Calculated properties

Calculations on TiO2 in the rutile structure with Sc on 2 of the Ti sites and 1 O site left vacant in 8 formula units (lowest-energy config. found, fully strained (101) epi film on RuO2, SG P1, ideal rutile a, b, c axes) with PBEsol on r²SCAN+rVV10 geometries (remark: not checked against measurements) yield an average Born effective charge of Ti along the a axis of 5.59 e, an average Ti Born charge Z* parallel to b of 5.37 e, a ⟨Z*_cc⟩ of Ti of 6.17 e, an average Born effective charge of Sc along the a axis of 4.36 e, an average Sc Born charge Z* parallel to b of 4.19 e and a ⟨Z*_cc⟩ of Sc of 4.90 e.
With PBEsol on r²SCAN+rVV10 geometries, we obtain for anatase TiO2 with 3 Ga for Ti and 1 interstitial Ga in 12 formula units (lowest arrangement found, stress-free, space group P1, the ideal anatase cell's axes a ≤ b) (remark: not checked against measurements) an average Born effective charge of Ti along the a axis of 5.84 e, an average Ti Born charge Z* parallel to b of 5.74 e, a ⟨Z*_cc⟩ of Ti of 5.31 e, an average Born effective charge of Ga along the a axis of 3.70 e, an average Ga Born charge Z* parallel to b of 3.78 e and a ⟨Z*_cc⟩ of Ga of 3.43 e.
With PBEsol on r²SCAN+rVV10 geometries, we obtain for the anatase polymorph of TiO2 with 1 O-site vacancy and substitution of 1 Ti by Ba per 12 formula units (most stable configuration found, fully relaxed cell, P1 symmetry, ideal anatase axes with a ≤ b) (remark: not checked against measurements; the anatase cell is partly reconstructed) an average Born effective charge of Ti along the a axis of 5.72 e, an average Ti Born charge Z* parallel to b of 6.19 e, a ⟨Z*_cc⟩ of Ti of 5.37 e, an average Born effective charge of Ba along the a axis of 3.12 e, an average Ba Born charge Z* parallel to b of 2.55 e and a ⟨Z*_cc⟩ of Ba of 3.20 e.
Calculations on Ruddlesden-Popper Sr2TiO4 with 2 Sr replaced by Ba per 4 formula units (lowest arrangement found, stress-free, space group Pmma, the ideal Ruddlesden-Popper cell's axes a ≤ b) with PBEsol on r²SCAN+rVV10 geometries (remark: not checked against measurements) yield an average Born effective charge of Ti along the a axis of 6.95 e, an average Ti Born charge Z* parallel to b of 6.95 e, a ⟨Z*_cc⟩ of Ti of 5.12 e, an average Born effective charge of O along the a axis of -2.97 e, an average O Born charge Z* parallel to b of -2.97 e and a ⟨Z*_cc⟩ of O of -2.66 e.
Calculations on TiO2 in the rutile structure with Y on 2 of the Ti sites and 1 O site left vacant in 8 formula units (pseudomorphic (110) film on RuO2, lowest-energy arrangement identified, monoclinic Cm, parent rutile axes, a ≤ b) with PBEsol on r²SCAN+rVV10 geometries (remark: not checked against measurements; the rutile cell is partly reconstructed; for one orientation of the dopants) yield an average Born effective charge of Ti along the a axis of 4.85 e, an average Ti Born charge Z* parallel to b of 5.24 e, a ⟨Z*_cc⟩ of Ti of 5.84 e, an average Born effective charge of Y along the a axis of 3.66 e, an average Y Born charge Z* parallel to b of 4.04 e and a ⟨Z*_cc⟩ of Y of 4.29 e.
With PBEsol on r²SCAN+rVV10 geometries, we obtain for a (001) superlattice of rutile TiO2 and ZrO2 (5 and 1 cation planes in turn, stress-free, space group Cmcm, the ideal rutile cell's axes a ≤ b) (remark: not checked against measurements; the rutile cell can't hold a distortion that may lower it) an average Born effective charge of Ti along the a axis of 5.99 e, an average Ti Born charge Z* parallel to b of 5.99 e, a ⟨Z*_cc⟩ of Ti of 7.22 e, an average Born effective charge of Zr along the a axis of 5.91 e, an average Zr Born charge Z* parallel to b of 5.91 e and a ⟨Z*_cc⟩ of Zr of 7.48 e.
With PBEsol on r²SCAN+rVV10 geometries, we obtain for perovskite SrTiO3 with 1 Zr for Ti in 4 formula units (stress-free, space group P1, pseudocubic axes a ≤ b ≤ c) (remark: not checked against measurements; its symmetry isn't settled) an average Born effective charge of Ti along the a axis of 6.76 e, an average Ti Born charge Z* parallel to b of 6.75 e, a ⟨Z*_cc⟩ of Ti of 6.20 e, an average Born effective charge of O along the a axis of -3.06 e, an average O Born charge Z* parallel to b of -3.06 e and a ⟨Z*_cc⟩ of O of -2.97 e.
With PBEsol on r²SCAN+rVV10 geometries, we obtain for anatase TiO2 with 2 In for Ti and 1 O vacancy in 8 formula units (lowest arrangement found, stress-free, space group P1, the ideal anatase cell's axes a ≤ b) (remark: not checked against measurements; the anatase cell is probably only metastable; the anatase cell is partly reconstructed) an average Born effective charge of Ti along the a axis of 5.22 e, an average Ti Born charge Z* parallel to b of 4.78 e, a ⟨Z*_cc⟩ of Ti of 4.96 e, an average Born effective charge of In along the a axis of 3.86 e, an average In Born charge Z* parallel to b of 3.74 e and a ⟨Z*_cc⟩ of In of 4.07 e.